DFT results

formula & space group & case & theory & remark & result \\
\hline
Pd$_3$Te$_2$ & Ibam, No. 72 & (010) slab, thickness t = 10.9 Å & DFT-r2SCAN & - & theoretical band gap E$_g$ 0.00 eV \\
AgPd$_4$Ca$_5$ & P4/mmm, No. 123 & (101) slab, thickness t = 10.3 Å & r²SCAN+SOC & doubtful: it includes the strain energy of another functional's geometry & γ$_{surf}$ 1.17 J/m2 \\
HgFr$_2$F$_2$Cl$_2$ & I4/mmm, No. 139 & (100) slab, thickness t = 12.4 Å & HISS & doubtful: it includes the strain energy of another functional's geometry & γ$_{surf}$ 0.18 J/m2 \\
Al$_4$InAsP$_4$ & Imm2, No. 44 & - & PET-OMat-S (machine-learned potential) & - & shear sound speed (polycrystalline) 3.642 km s⁻¹; Debye temperature from elastic constants 428.2 K \\
Zr$_2$La$_2$GeO$_9$ & C2/m, No. 12 & N-on-O substitution (NO) (site 3 of 7), 1 out of 18 & DFT-r2SCAN & doubtful & theoretical largest spacing between adjacent energy levels near the Fermi level 2.016 eV \\
Sn$_2$Ru$_3$Sc & P$\bar{3}$m1, No. 164 & neutral missing Sn atom (VSn) (site 2 of 3), 36-atom simulation cell, with respect to the elemental phases & SCAN & doubtful: it includes the strain energy of another functional's geometry & E$_{form}$ 3.55 eV \\
TlGeI$_3$ & Pnma, No. 62 & (010) slab, thickness t = 4.3 Å & sX-LDA & - & theoretical minimum direct band gap 3.083 eV \\
GaAlO$_2$ & Imm2, No. 44 & - & MACE-MPA-0 (machine-learned potential) & - & bulk modulus K 117 GPa \\
BeCN$_2$ & I$\bar{4}$2d, No. 122 & Sb-on-Be substitution (SbBe), 1 out of 12 & DFT-r2SCAN & - & a 8.021 Å; unit cell dimension c 5.021 Å; average of the 4 shortest interatomic distances from the doping site 2.379 Å; change in average atomic volume 7.149 % \\
CaCuBN & P4/nmm & - & DFT-r2SCAN & - & a 3.519 Å; unit cell dimension c 7.881 Å \\
Sn$_3$Ge$_5$Si$_4$ & Pm, No. 6 & B-on-Si substitution (BSi) (next to 3 Ge and 1 Si), 25% B-doped & DFT-r2SCAN & - & density of states within about 0.4 eV of the Fermi energy 0.176 states/eV per atom \\
AgNCO & P2$_1$/m, No. 11 & Ge-on-N substitution (GeN), 1 out of 8 & r²SCAN+D3(BJ) & - & substitution energy 2.51 eV \\